Crystal & Space group & System & Functional & Energy relative to the unstrained cell [meV/atom] & Shear stress [GPa] \\
\hline
BaSrTi2O6 & Cm & +3% shear strain between [100] and [010] & PET-OMat-S (machine-learned potential) & 0.336 & 0.313 \\